## InGaZnO₄ (amorphous), O atom (bonded to 1 In, 1 Ga and 1 Zn at 1.82 to 2.10 Å) (the higher in coupling of 2 such), defect-free, quenched sample 5
HSE06 on r²SCAN geometries results
remark: such values missed their lab check; a learned potential made the glass
nuclear quadrupole coupling constant C_Q of ¹⁷O: 5.98 MHz